Simulation summary

amorphous SiO2 with 4.1 OH per nm², surface O atom (bonded to H and Si; 0.4 Å below the surface's top heavy atom; one of 4 alike) / r²SCAN+rVV10 (remark: one small patch, and a learned potential made the glass; the surface is metastable, as it has a lower form) / O-H bond distance 0.96 Å / O-Si bond distance 1.62 Å